Relaxed structures from a DFT study of Al on Si's site near the interface of pseudomorphic Si0.75Ge0.25 on Si(001)

They can include metastable forms and reference structures, such as a clean host or a free molecule. Learned potentials proposed many of the starting structures, and made any amorphous part.

A periodic cell (AlGe30Si209, charge -1), relaxed in r2SCAN:
240
Lattice="12.174 0 0 0 12.174 0 0 0 32.9198" pbc="T T T"
Si 7.913 0.604 0.692
Si 11.561 1.859 0.698
Si 3.036 3.037 0.716
Si 6.678 4.292 0.694
Ge 10.341 5.481 0.718
Si 1.827 6.69 0.713
Si 5.467 7.93 0.711
Ge 9.12 9.141 0.718
Ge 0.626 10.314 0.695
Si 4.267 11.57 0.719
Ge 0.011 0.031 2.092
Si 3.657 1.22 2.084
Ge 7.307 2.449 2.087
Si 10.965 3.639 2.109
Si 2.404 4.856 2.066
Si 6.103 6.113 2.06
Si 9.748 7.315 2.123
Si 1.228 8.486 2.111
Si 4.855 9.743 2.091
Si 8.472 10.984 2.092
Ge 4.246 5.502 3.443
Si 7.908 6.715 3.44
Si 1.861 0.615 3.471
Si 5.467 1.803 3.465
Si 9.16 3.036 3.48
Si 0.6 4.281 3.463
Si 11.578 7.901 3.479
Si 3.037 9.141 3.469
Si 6.669 10.358 3.464
Ge 10.305 11.573 3.5
Si 6.086 0.008 4.842
Si 3.61 7.325 4.845
Si 7.293 8.522 4.793
Si 10.971 9.715 4.833
Si 2.463 10.979 4.828
Si 9.718 1.249 4.896
Ge 1.207 2.44 4.87
Ge 4.866 3.632 4.879
Ge 8.53 4.884 4.856
Si 0.002 6.084 4.859
Si 7.886 0.644 6.225
Si 1.82 6.689 6.228
Ge 5.478 7.891 6.207
Ge 9.133 9.084 6.205
Ge 0.618 10.371 6.226
Si 4.259 11.619 6.204
Si 11.534 1.829 6.272
Si 3.027 3.055 6.285
Si 6.704 4.258 6.264
Si 10.38 5.47 6.253
Si 12.171 0.031 7.645
Si 3.652 1.23 7.619
Si 7.301 2.444 7.621
Si 10.958 3.655 7.638
Si 2.427 4.883 7.626
Si 6.08 6.06 7.625
Si 9.721 7.254 7.621
Si 1.207 8.503 7.588
Ge 4.879 9.79 7.603
Ge 8.535 10.979 7.614
Si 1.832 0.632 8.991
Si 5.472 1.858 8.977
Si 9.126 3.033 8.994
Si 0.611 4.27 9.002
Si 4.261 5.453 8.987
Si 7.903 6.653 8.976
Ge 11.554 7.918 9.006
Ge 3.004 9.147 9.004
Si 6.709 10.358 9.003
Si 10.372 11.575 9.022
Ge 6.108 0.031 10.373
Si 9.727 1.212 10.363
Si 1.25 2.455 10.358
Si 4.868 3.653 10.375
Si 8.491 4.846 10.352
Si 0.024 6.078 10.388
Ge 3.658 7.272 10.411
Ge 7.313 8.507 10.378
Si 10.951 9.764 10.413
Si 2.376 10.989 10.377
Ge 11.586 1.79 11.738
Si 3.048 3.063 11.749
Si 6.694 4.255 11.745
Ge 10.32 5.509 11.739
Si 7.942 0.632 11.779
Si 1.808 6.675 11.795
Si 5.498 7.876 11.796
Si 9.136 9.16 11.781
Si 0.606 10.341 11.772
Ge 4.22 11.578 11.765
Si 3.614 1.253 13.136
Si 7.32 2.454 13.127
Si 2.448 4.863 13.148
Si 6.106 6.058 13.148
Si 9.704 7.34 13.148
Si 1.237 8.524 13.13
Si 8.516 10.977 13.142
Ge 10.952 3.648 13.167
Ge 4.873 9.71 13.189
Si 0.008 12.135 13.162
Si 1.837 0.581 14.503
Ge 5.477 1.825 14.526
Si 9.092 3.073 14.538
Si 0.639 4.246 14.51
Si 4.279 5.471 14.511
Si 7.907 6.703 14.528
Ge 11.557 7.946 14.523
Si 10.336 11.559 14.502
Si 3.016 9.099 14.56
Si 6.729 10.354 14.551
Ge 9.721 1.223 15.909
Ge 1.23 2.414 15.915
Si 4.871 3.675 15.919
Si 8.514 4.891 15.911
Ge 0.03 6.055 15.92
Si 3.662 7.268 15.893
Si 7.314 8.522 15.911
Si 10.941 9.793 15.91
Si 2.424 10.956 15.887
Si 6.082 12.147 15.926
Si 0.591 10.406 17.237
Si 7.883 0.594 17.303
Si 11.552 1.85 17.319
Si 3.083 3.025 17.303
Si 6.695 4.272 17.278
Si 10.325 5.486 17.294
Si 1.882 6.659 17.279
Si 5.477 7.911 17.264
Si 9.137 9.133 17.279
Si 4.253 11.531 17.272
Si 0.003 0.016 18.635
Si 3.67 1.188 18.641
Si 7.298 2.439 18.643
Si 2.443 4.844 18.64
Si 6.068 6.087 18.643
Al 1.221 8.537 18.644
Si 10.941 3.673 18.658
Si 9.719 7.308 18.66
Si 4.888 9.729 18.655
Si 8.534 10.953 18.653
Si 1.834 0.6 20.003
Si 5.481 1.821 20.011
Si 9.123 3.04 20.012
Si 0.607 4.268 20.008
Si 4.25 5.478 20.012
Si 7.89 6.693 20
Si 11.522 7.896 20.036
Si 3.093 9.146 20.043
Si 6.712 10.345 20.003
Si 10.365 11.557 20.006
Si 9.741 1.208 21.365
Si 1.218 2.432 21.359
Si 4.869 3.653 21.368
Si 8.516 4.871 21.368
Si 12.155 6.084 21.38
Si 3.669 7.313 21.382
Si 7.303 8.519 21.375
Si 10.94 9.725 21.381
Si 2.462 10.961 21.382
Si 6.093 12.169 21.371
Si 7.916 0.605 22.732
Si 11.567 1.822 22.725
Si 3.04 3.047 22.727
Si 6.695 4.259 22.733
Si 10.345 5.462 22.739
Si 1.824 6.7 22.721
Si 5.486 7.903 22.746
Si 9.121 9.14 22.745
Si 0.612 10.345 22.717
Si 4.266 11.585 22.746
Si 3.657 1.232 24.102
Si 7.306 2.432 24.092
Si 10.951 3.64 24.098
Si 2.432 4.876 24.085
Si 6.097 6.083 24.104
Si 9.739 7.301 24.09
Si 1.217 8.523 24.087
Si 4.87 9.742 24.091
Si 8.511 10.958 24.107
Si 0.001 12.168 24.084
Si 1.823 0.614 25.449
Si 0.608 4.263 25.449
Si 11.565 7.914 25.449
Si 3.042 9.136 25.448
Si 5.48 1.836 25.46
Si 9.128 3.035 25.459
Si 4.259 5.48 25.45
Si 7.921 6.691 25.46
Si 6.686 10.352 25.462
Si 10.349 11.567 25.453
Si 6.079 0.004 26.82
Si 9.737 1.214 26.822
Si 1.216 2.439 26.813
Si 4.87 3.659 26.817
Si 8.523 4.864 26.819
Si 12.172 6.088 26.812
Si 3.651 7.309 26.807
Si 7.306 8.522 26.814
Si 10.956 9.739 26.812
Si 2.433 10.962 26.809
Si 7.907 0.609 28.178
Si 11.566 1.833 28.178
Si 3.044 3.048 28.174
Si 6.693 4.264 28.179
Si 10.348 5.476 28.176
Si 1.826 6.701 28.169
Si 5.477 7.913 28.168
Si 9.13 9.135 28.175
Si 0.609 10.352 28.17
Si 4.253 11.572 28.178
Si 0.003 0.004 29.532
Si 3.648 1.225 29.54
Si 7.297 2.435 29.539
Si 10.956 3.656 29.545
Si 2.435 4.877 29.532
Si 6.078 6.089 29.535
Si 9.733 7.304 29.53
Si 1.22 8.528 29.532
Si 4.87 9.739 29.526
Si 8.519 10.96 29.539
Si 1.824 0.614 30.9
Si 5.472 1.831 30.907
Si 9.123 3.044 30.898
Si 0.615 4.269 30.897
Si 4.254 5.484 30.902
Si 7.902 6.702 30.889
Si 11.562 7.913 30.882
Si 3.051 9.13 30.892
Si 6.688 10.352 30.893
Si 10.35 11.577 30.891
Si 8.493 4.871 32.243
Si 7.274 8.52 32.248
Si 10.952 9.74 32.225
Si 2.47 10.964 32.245
Si 6.084 0.001 32.263
Si 9.741 1.223 32.264
Si 1.217 2.442 32.261
Si 4.854 3.658 32.268
Si 0.017 6.102 32.25
Si 3.647 7.309 32.27

A periodic cell (AlGe30Si209, net moment 1 μB), relaxed in r2SCAN:
240
Lattice="12.174 0 0 0 12.174 0 0 0 32.9198" pbc="T T T"
Si 7.914 0.6 0.69
Si 11.562 1.855 0.696
Si 3.037 3.033 0.714
Si 6.679 4.287 0.692
Ge 10.342 5.476 0.716
Si 1.828 6.685 0.711
Si 5.468 7.925 0.709
Ge 9.12 9.135 0.715
Ge 0.627 10.309 0.693
Si 4.268 11.565 0.717
Ge 0.011 0.027 2.089
Si 3.658 1.216 2.082
Ge 7.308 2.445 2.085
Si 10.966 3.636 2.107
Si 2.405 4.852 2.063
Si 6.103 6.11 2.058
Si 9.749 7.311 2.12
Si 1.228 8.482 2.109
Si 4.856 9.74 2.089
Si 8.472 10.98 2.089
Ge 4.248 5.499 3.441
Si 7.91 6.713 3.439
Si 1.863 0.611 3.468
Si 5.469 1.8 3.463
Si 9.162 3.032 3.478
Si 0.602 4.278 3.461
Si 11.58 7.897 3.477
Si 3.039 9.138 3.467
Si 6.67 10.355 3.461
Ge 10.306 11.57 3.497
Si 6.087 0.006 4.84
Si 3.61 7.322 4.842
Si 7.294 8.521 4.792
Si 10.972 9.713 4.83
Si 2.464 10.976 4.826
Si 9.72 1.247 4.893
Ge 1.208 2.438 4.867
Ge 4.868 3.63 4.876
Ge 8.531 4.882 4.853
Si 0.003 6.082 4.857
Si 7.888 0.643 6.222
Si 1.822 6.687 6.226
Ge 5.48 7.889 6.204
Ge 9.135 9.084 6.203
Ge 0.619 10.37 6.223
Si 4.261 11.617 6.201
Si 11.536 1.828 6.268
Si 3.029 3.053 6.281
Si 6.707 4.257 6.261
Si 10.382 5.469 6.25
Si 12.172 0.031 7.641
Si 3.652 1.23 7.616
Si 7.303 2.444 7.618
Si 10.959 3.655 7.634
Si 2.428 4.882 7.623
Si 6.08 6.06 7.622
Si 9.722 7.254 7.618
Si 1.207 8.504 7.585
Ge 4.879 9.79 7.6
Ge 8.536 10.98 7.613
Si 1.833 0.632 8.988
Si 5.474 1.859 8.973
Si 9.129 3.034 8.991
Si 0.613 4.27 8.998
Si 4.263 5.453 8.984
Si 7.905 6.653 8.973
Ge 11.555 7.918 9.003
Ge 3.007 9.148 9.001
Si 6.71 10.358 8.999
Si 10.375 11.576 9.021
Si 8.492 4.848 10.349
Ge 6.108 0.034 10.369
Si 9.727 1.216 10.363
Si 1.251 2.458 10.356
Si 4.869 3.655 10.374
Si 0.025 6.08 10.384
Ge 3.658 7.274 10.408
Ge 7.312 8.508 10.375
Si 10.95 9.766 10.411
Si 2.375 10.992 10.375
Ge 11.589 1.795 11.736
Si 3.049 3.065 11.746
Si 6.696 4.257 11.743
Ge 10.323 5.512 11.735
Si 7.941 0.634 11.775
Si 1.81 6.678 11.791
Si 5.5 7.877 11.792
Si 9.136 9.162 11.777
Si 0.606 10.345 11.768
Ge 4.222 11.58 11.761
Si 3.613 1.258 13.135
Si 7.32 2.458 13.124
Si 2.448 4.87 13.148
Si 6.106 6.062 13.145
Si 9.701 7.343 13.144
Si 1.236 8.529 13.127
Si 8.512 10.98 13.138
Ge 10.951 3.657 13.169
Ge 4.872 9.714 13.185
Si 0.005 12.141 13.162
Si 1.838 0.586 14.499
Ge 5.478 1.828 14.522
Si 9.093 3.075 14.537
Si 0.644 4.252 14.512
Si 4.283 5.472 14.508
Si 7.91 6.705 14.526
Ge 11.557 7.95 14.517
Si 6.729 10.356 14.548
Si 10.333 11.561 14.497
Si 3.016 9.105 14.556
Ge 9.717 1.225 15.908
Ge 1.227 2.421 15.918
Si 4.87 3.68 15.92
Si 8.513 4.895 15.91
Ge 0.02 6.068 15.924
Si 3.665 7.277 15.89
Si 7.313 8.525 15.907
Si 10.934 9.798 15.907
Si 2.422 10.963 15.886
Si 6.08 12.151 15.924
Si 0.591 10.404 17.231
Si 7.882 0.594 17.3
Si 11.55 1.847 17.316
Si 3.084 3.027 17.301
Si 6.697 4.272 17.277
Si 10.324 5.484 17.297
Si 1.894 6.649 17.272
Si 5.482 7.913 17.263
Si 9.136 9.132 17.277
Si 4.252 11.535 17.269
Si 12.17 0.016 18.636
Si 3.666 1.191 18.642
Si 7.295 2.44 18.643
Si 2.441 4.845 18.649
Si 6.065 6.088 18.642
Al 1.208 8.537 18.64
Si 10.937 3.671 18.659
Si 9.712 7.309 18.662
Si 4.885 9.732 18.651
Si 8.528 10.954 18.651
Si 1.831 0.599 20.001
Si 5.479 1.819 20.009
Si 9.12 3.037 20.012
Si 0.603 4.265 20.009
Si 4.253 5.474 20.015
Si 7.888 6.69 20.001
Si 11.52 7.891 20.036
Si 3.098 9.135 20.038
Si 6.711 10.343 20.004
Si 10.361 11.554 20.005
Si 9.736 1.207 21.366
Si 1.214 2.431 21.36
Si 4.868 3.649 21.37
Si 8.512 4.869 21.369
Si 12.15 6.082 21.382
Si 3.664 7.308 21.384
Si 7.297 8.517 21.375
Si 10.933 9.724 21.38
Si 2.448 10.955 21.373
Si 6.088 12.167 21.369
Si 7.914 0.6 22.732
Si 11.564 1.817 22.725
Si 3.038 3.042 22.726
Si 6.694 4.254 22.733
Si 10.342 5.457 22.741
Si 1.821 6.694 22.723
Si 5.486 7.899 22.747
Si 9.118 9.133 22.745
Si 0.607 10.339 22.718
Si 4.263 11.573 22.738
Si 3.649 1.223 24.094
Si 7.302 2.427 24.091
Si 10.947 3.636 24.099
Si 2.429 4.871 24.086
Si 6.092 6.078 24.103
Si 9.735 7.296 24.091
Si 1.212 8.519 24.087
Si 4.864 9.737 24.091
Si 8.507 10.954 24.104
Si 12.17 12.164 24.084
Si 1.821 0.607 25.448
Si 0.605 4.256 25.449
Si 4.257 5.473 25.45
Si 11.563 7.908 25.45
Si 3.039 9.129 25.448
Si 5.476 1.825 25.454
Si 9.126 3.028 25.459
Si 7.918 6.686 25.46
Si 6.685 10.345 25.461
Si 10.346 11.56 25.452
Si 9.734 1.208 26.82
Si 1.214 2.434 26.811
Si 4.866 3.651 26.812
Si 8.52 4.859 26.818
Si 12.17 6.083 26.812
Si 3.648 7.303 26.806
Si 7.302 8.516 26.813
Si 10.953 9.735 26.811
Si 2.43 10.956 26.809
Si 6.075 12.173 26.817
Si 7.905 0.603 28.176
Si 11.565 1.826 28.176
Si 3.042 3.042 28.172
Si 6.691 4.255 28.175
Si 10.346 5.47 28.174
Si 1.825 6.695 28.169
Si 5.475 7.907 28.167
Si 9.128 9.129 28.174
Si 0.608 10.346 28.17
Si 4.251 11.565 28.177
Si 0.002 -0.001 29.531
Si 3.647 1.219 29.538
Si 7.295 2.429 29.538
Si 10.955 3.65 29.542
Si 2.434 4.871 29.53
Si 6.076 6.082 29.531
Si 9.731 7.298 29.528
Si 1.218 8.522 29.53
Si 4.868 9.733 29.525
Si 8.517 10.955 29.537
Si 1.825 0.608 30.898
Si 5.471 1.825 30.905
Si 9.123 3.038 30.896
Si 0.615 4.263 30.895
Si 4.254 5.478 30.901
Si 7.901 6.695 30.886
Si 11.562 7.907 30.88
Si 3.051 9.124 30.891
Si 6.688 10.347 30.892
Si 10.349 11.572 30.889
Si 8.493 4.866 32.241
Si 0.017 6.097 32.248
Si 7.273 8.514 32.245
Si 10.951 9.735 32.223
Si 2.47 10.959 32.243
Si 9.74 1.218 32.262
Si 1.217 2.437 32.259
Si 4.854 3.653 32.267
Si 3.647 7.304 32.268
Si 6.084 12.17 32.262

A periodic cell (AlGe30Si209, charge +1), relaxed in r2SCAN:
240
Lattice="12.174 0 0 0 12.174 0 0 0 32.9198" pbc="T T T"
Si 7.915 0.599 0.691
Si 11.563 1.853 0.697
Si 3.038 3.032 0.715
Si 6.68 4.286 0.694
Ge 10.343 5.475 0.717
Si 1.829 6.684 0.711
Si 5.468 7.924 0.709
Ge 9.121 9.134 0.716
Ge 0.628 10.308 0.694
Si 4.269 11.564 0.718
Ge 0.011 0.027 2.09
Si 3.658 1.217 2.083
Ge 7.308 2.446 2.086
Si 10.966 3.636 2.108
Si 2.405 4.853 2.064
Si 6.104 6.111 2.06
Si 9.749 7.312 2.121
Si 1.228 8.482 2.109
Si 4.856 9.74 2.09
Si 8.472 10.98 2.089
Ge 4.25 5.5 3.442
Si 7.912 6.714 3.441
Si 1.864 0.612 3.469
Si 5.471 1.8 3.464
Si 9.163 3.033 3.478
Si 0.604 4.279 3.462
Si 11.581 7.898 3.477
Si 3.04 9.139 3.467
Si 6.672 10.357 3.462
Ge 10.308 11.571 3.497
Si 6.088 0.009 4.842
Si 3.61 7.325 4.843
Si 7.295 8.525 4.794
Si 10.972 9.716 4.83
Si 2.465 10.978 4.827
Si 9.721 1.249 4.893
Ge 1.209 2.44 4.867
Ge 4.868 3.632 4.877
Ge 8.531 4.885 4.854
Si 0.004 6.085 4.858
Si 7.891 0.646 6.223
Si 1.825 6.691 6.227
Ge 5.482 7.891 6.204
Ge 9.138 9.087 6.204
Ge 0.621 10.372 6.224
Si 4.262 11.62 6.202
Si 11.538 1.831 6.268
Si 3.031 3.056 6.282
Si 6.709 4.259 6.262
Si 10.384 5.472 6.251
Si -0.001 0.036 7.642
Si 3.654 1.234 7.618
Si 7.304 2.449 7.62
Si 10.96 3.659 7.635
Si 2.429 4.887 7.623
Si 6.081 6.064 7.623
Si 9.723 7.258 7.619
Si 1.208 8.509 7.587
Ge 4.88 9.794 7.6
Ge 8.538 10.986 7.616
Si 1.836 0.635 8.988
Si 5.477 1.863 8.975
Si 9.133 3.038 8.992
Si 0.616 4.274 8.999
Si 4.266 5.456 8.984
Si 7.908 6.657 8.974
Ge 11.558 7.922 9.004
Ge 3.011 9.151 9.002
Si 6.713 10.36 8.999
Si 10.38 11.581 9.023
Ge 6.109 0.039 10.37
Si 9.729 1.224 10.366
Si 1.252 2.464 10.358
Si 4.871 3.661 10.376
Si 8.493 4.853 10.351
Si 0.027 6.085 10.386
Ge 3.659 7.279 10.409
Ge 7.314 8.513 10.376
Si 10.951 9.77 10.412
Si 2.377 10.998 10.377
Ge 11.595 1.8 11.739
Si 3.053 3.068 11.747
Si 6.7 4.261 11.744
Ge 10.327 5.515 11.736
Si 7.945 0.636 11.776
Si 1.813 6.682 11.792
Si 5.504 7.88 11.792
Si 9.139 9.165 11.779
Si 0.609 10.348 11.769
Ge 4.226 11.583 11.762
Si 3.615 1.264 13.137
Si 7.321 2.462 13.126
Si 6.109 6.067 13.148
Si 9.702 7.347 13.146
Si 1.238 8.534 13.129
Si 8.513 10.984 13.141
Ge 10.953 3.666 13.175
Si 2.45 4.876 13.151
Ge 4.873 9.718 13.186
Si 0.006 12.147 13.165
Si 1.842 0.588 14.499
Ge 5.482 1.828 14.523
Si 9.097 3.075 14.539
Si 0.652 4.255 14.517
Si 4.288 5.473 14.51
Si 7.915 6.707 14.528
Ge 11.562 7.952 14.518
Si 6.732 10.357 14.549
Si 10.337 11.562 14.499
Si 3.021 9.107 14.556
Ge 9.717 1.227 15.91
Ge 1.228 2.425 15.923
Si 4.873 3.682 15.922
Si 8.514 4.897 15.913
Ge 0.02 6.076 15.932
Si 3.668 7.281 15.893
Si 7.316 8.528 15.909
Si 10.934 9.8 15.91
Si 2.425 10.967 15.888
Si 6.08 12.152 15.925
Si 0.597 10.402 17.23
Si 7.885 0.592 17.302
Si 11.553 1.844 17.318
Si 3.089 3.025 17.302
Si 6.702 4.27 17.279
Si 10.328 5.481 17.301
Si 1.906 6.644 17.275
Si 5.489 7.911 17.265
Si 9.141 9.13 17.281
Si 4.255 11.535 17.27
Si 12.17 0.014 18.638
Si 3.668 1.191 18.645
Si 7.296 2.438 18.646
Si 6.067 6.088 18.645
Al 1.204 8.538 18.642
Si 10.938 3.669 18.664
Si 2.443 4.843 18.655
Si 9.713 7.308 18.666
Si 4.888 9.731 18.651
Si 8.529 10.953 18.654
Si 1.834 0.595 20.001
Si 5.483 1.815 20.012
Si 9.123 3.032 20.015
Si 0.606 4.259 20.012
Si 4.26 5.468 20.018
Si 7.892 6.684 20.006
Si 11.525 7.884 20.041
Si 3.109 9.127 20.039
Si 6.716 10.338 20.008
Si 10.364 11.549 20.008
Si 9.736 1.203 21.369
Si 1.214 2.426 21.363
Si 4.87 3.643 21.375
Si 8.513 4.864 21.373
Si 12.151 6.076 21.387
Si 3.664 7.301 21.388
Si 7.296 8.512 21.378
Si 10.932 9.72 21.383
Si 2.443 10.949 21.371
Si 6.088 12.162 21.371
Si 7.915 0.593 22.734
Si 11.566 1.811 22.727
Si 3.04 3.036 22.728
Si 6.697 4.247 22.738
Si 10.344 5.45 22.745
Si 1.824 6.688 22.727
Si 9.12 9.126 22.748
Si 0.609 10.332 22.72
Si 4.264 11.563 22.737
Si 5.49 7.893 22.751
Si 3.647 1.216 24.094
Si 7.302 2.421 24.094
Si 10.948 3.63 24.102
Si 2.429 4.865 24.089
Si 6.093 6.072 24.106
Si 9.735 7.291 24.094
Si 1.212 8.513 24.09
Si 4.863 9.731 24.093
Si 8.507 10.948 24.106
Si 12.169 12.159 24.086
Si 1.822 0.6 25.45
Si 5.478 1.817 25.454
Si 9.128 3.022 25.461
Si 0.607 4.25 25.451
Si 4.259 5.467 25.453
Si 7.921 6.68 25.463
Si 11.565 7.902 25.452
Si 3.04 9.123 25.451
Si 6.687 10.339 25.463
Si 10.347 11.553 25.454
Si 9.734 1.203 26.822
Si 1.213 2.428 26.813
Si 4.865 3.644 26.813
Si 8.52 4.853 26.82
Si 12.17 6.078 26.814
Si 3.648 7.298 26.809
Si 7.301 8.511 26.815
Si 10.953 9.729 26.814
Si 2.429 10.951 26.811
Si 6.074 12.167 26.819
Si 7.906 0.597 28.178
Si 11.566 1.82 28.177
Si 3.043 3.036 28.174
Si 6.692 4.249 28.177
Si 10.348 5.465 28.176
Si 1.826 6.69 28.171
Si 5.476 7.902 28.169
Si 9.129 9.124 28.176
Si 0.609 10.341 28.172
Si 4.252 11.56 28.179
Si 3.647 1.216 29.54
Si 7.295 2.425 29.539
Si 10.954 3.646 29.543
Si 2.433 4.867 29.531
Si 6.075 6.078 29.532
Si 9.731 7.295 29.53
Si 1.218 8.518 29.532
Si 4.868 9.729 29.527
Si 8.516 10.951 29.538
Si 0.002 12.169 29.533
Si 1.826 0.605 30.9
Si 5.472 1.822 30.907
Si 9.124 3.035 30.897
Si 0.616 4.26 30.896
Si 4.255 5.475 30.902
Si 7.902 6.692 30.887
Si 11.563 7.904 30.882
Si 3.052 9.12 30.893
Si 6.689 10.344 30.894
Si 10.35 11.569 30.89
Si 8.492 4.864 32.242
Si 0.016 6.095 32.249
Si 7.272 8.512 32.246
Si 10.95 9.733 32.225
Si 2.47 10.957 32.244
Si 9.74 1.216 32.263
Si 1.217 2.436 32.26
Si 4.854 3.651 32.268
Si 3.647 7.301 32.269
Si 6.083 12.168 32.263
